First-principles data

According to r2SCAN, Li on Ga's site next to P on N's site in wurtzite GaN in P63mc (charge -2, C3v symmetry, local vibrational mode: the 2nd highest of 7, mostly of atoms other than the defect's Li, 2-fold degenerate) (remark: may lie within the host's longitudinal optical band) has a wave number within the harmonic approximation of 760 1/cm.